Calculated properties

Task: estimate the vdW-DF-cx result for CdO4Y2 (Cmcm).
Answer: hole mass (harmonic mean over directions) 0.938 m_e